Calculated properties

At the DFT-r2SCAN level, SrPdPt<sub>3</sub>B [P6/mmm] shows an avg. Bader vol. (Sr) of 16.9 Å^3, an avg. Bader vol. (Pd) of 18.3 Å^3, an avg. Bader vol. (Pt) of 19.6 Å^3 and an avg. Bader vol. (B) of 6.3 Å^3.

According to DFT-r2SCAN, AcMnIO<sub>6</sub> [P312] has an avg. Bader vol. (Mn) of 10.1 Å^3, an avg. Bader vol. (Ac) of 23.0 Å^3, an avg. Bader vol. (I) of 8.4 Å^3 and an avg. Bader vol. (O) of 15.2 Å^3.

According to DFT-r2SCAN, Pt<sub>5</sub>GaP [P4/mmm] has an avg. Bader vol. (Pt) of 16.9 Å^3, an avg. Bader vol. (Ga) of 10.4 Å^3 and an avg. Bader vol. (P) of 10.8 Å^3.

At the DFT-r2SCAN level, SrMg<sub>2</sub>ZnGe [I4mm] shows an avg. Bader vol. (Sr) of 20.6 Å^3, an avg. Bader vol. (Mg) of 8.9 Å^3, an avg. Bader vol. (Zn) of 37.4 Å^3 and an avg. Bader vol. (Ge) of 41.4 Å^3.

At the DFT-r2SCAN level, La2CuAl7 [P4mm] shows an avg. Bader vol. (La) of 23.3 Å^3, an avg. Bader vol. (Cu) of 25.1 Å^3 and an avg. Bader vol. (Al) of 18.8 Å^3.

According to DFT-r2SCAN, MgPdSn [P-62m] has an avg. Bader vol. (Mg) of 6.2 Å^3, an avg. Bader vol. (Pd) of 25.3 Å^3 and an avg. Bader vol. (Sn) of 25.1 Å^3.

At the r²SCAN+rVV10 level, MnTi5Te10 [P-1] shows an avg. Bader vol. (Mn) of 12.8 Å^3, an avg. Bader vol. (Ti) of 11.1 Å^3 and an avg. Bader vol. (Te) of 35.2 Å^3.

At the DFT-r2SCAN level, Ca<sub>3</sub>Ni<sub>3</sub>Si<sub>2</sub> [Pnma] shows an avg. Bader vol. (Ca) of 21.8 Å^3, an avg. Bader vol. (Ni) of 16.9 Å^3 and an avg. Bader vol. (Si) of 23.4 Å^3.

According to DFT-r2SCAN, β-LaB<sub>5</sub>O<sub>9</sub> has an avg. Bader vol. (La) of 18.0 Å^3, an avg. Bader vol. (B) of 1.4 Å^3 and an avg. Bader vol. (O) of 13.8 Å^3.

At the DFT-r2SCAN level, Ti<sub>5</sub>Te [Cmmm] shows an avg. Bader vol. (Ti) of 15.4 Å^3 and an avg. Bader vol. (Te) of 29.3 Å^3.

At the DFT-r2SCAN level, HfFeCoB<sub>2</sub> [I-4m2] shows an avg. Bader vol. (Hf) of 11.5 Å^3, an avg. Bader vol. (Fe) of 10.1 Å^3, an avg. Bader vol. (Co) of 10.8 Å^3 and an avg. Bader vol. (B) of 9.6 Å^3.

At the DFT-r2SCAN level, Zn<sub>2</sub>AlCr<sub>3</sub>Se<sub>8</sub> [R-3m] shows an avg. Bader vol. (Zn) of 15.0 Å^3, an avg. Bader vol. (Al) of 5.4 Å^3, an avg. Bader vol. (Cr) of 10.7 Å^3 and an avg. Bader vol. (Se) of 28.2 Å^3.

At the DFT-r2SCAN level, Th<sub>4</sub>Ge<sub>3</sub>N<sub>2</sub> [C2/m] shows an avg. Bader vol. (Th) of 23.8 Å^3, an avg. Bader vol. (Ge) of 31.4 Å^3 and an avg. Bader vol. (N) of 13.9 Å^3.

According to r²SCAN+rVV10, RbBeInCl<sub>4</sub> [P2<sub>1</sub>/m] has an avg. Bader vol. (Rb) of 26.3 Å^3, an avg. Bader vol. (Be) of 1.8 Å^3, an avg. Bader vol. (In) of 32.1 Å^3 and an avg. Bader vol. (Cl) of 32.0 Å^3.

According to DFT-r2SCAN, Sc<sub>3</sub>Ni<sub>2</sub> [P-3m1] has an avg. Bader vol. (Sc) of 12.8 Å^3 and an avg. Bader vol. (Ni) of 26.4 Å^3.

At the DFT-r2SCAN level, BiPtScO<sub>6</sub> [P4<sub>2</sub>nm] shows an avg. Bader vol. (Bi) of 13.1 Å^3, an avg. Bader vol. (Pt) of 12.4 Å^3, an avg. Bader vol. (Sc) of 8.3 Å^3 and an avg. Bader vol. (O) of 12.7 Å^3.